| Crystal | System | Functional | Remark | Result |
|---|---|---|---|---|
| polar o-phase (Pca21) ZrO2 (010) film with 6 layers of metal ions and vacuum on both sides | polar axis along c, 2 HF adsorbed on each surface per 27 Å² cell | r2SCAN+rVV10 | not checked against measurements; sensitive to the arrangement of H | change from the bulk in the spacing between cation layers 1 and 2 (counted from the face with the higher vacuum level) 5.3 %; change from the bulk in the spacing between cation layers 2 and 3 (counted from the face with the higher vacuum level) -0.9 %; change from the bulk in the spacing between cation layers 3 and 4 (counted from the face with the higher vacuum level) 1.4 %; change from the bulk in the spacing between cation layers 4 and 5 (counted from the face with the higher vacuum level) -1.1 %; change from the bulk in the spacing between cation layers 5 and 6 (counted from the face with the higher vacuum level) 6.0 % |
| a free-standing (011) film of 5 cation layers cut from non-polar orthorhombic (Pbcn) HfO2 | indexed on a 4.9 × 5.7 × 5.2 Å cell, bare | r2SCAN+rVV10 | this method missed its lab check; it may have no barrier to the lower form; only metastable | change from the bulk in the spacing between cation layers 1 and 2 (counted from the surface, mean of both faces) -8.9 %; change from the bulk in the spacing between cation layers 2 and 3 (counted from the surface, mean of both faces) 1.2 % |
| polar o-phase (Pca21) Hf0.5Zr0.5O2 (100) film with 6 layers of metal ions and vacuum on both sides | polarization along the c axis, alternating Hf/Zr layers, coverage of 2 NH3 per 26 Å² on each surface | r2SCAN+rVV10 | not checked against measurements | change from the bulk in the spacing between cation layers 1 and 2 (counted from the polarization's positive face) 2.4 %; change from the bulk in the spacing between cation layers 2 and 3 (counted from the polarization's positive face) 0.8 %; change from the bulk in the spacing between cation layers 3 and 4 (counted from the polarization's positive face) 0.4 %; change from the bulk in the spacing between cation layers 4 and 5 (counted from the polarization's positive face) 0.4 %; change from the bulk in the spacing between cation layers 5 and 6 (counted from the polarization's positive face) 0.6 % |